AlAsO3 (Pnma) by r2SCAN+rVV10 -> formation energy from the elements -2.12 eV per atom